## HfSi₃O₈ [Fmm2]
DFT (PBEsol) results
volume per atom: 20.4 A^3/atom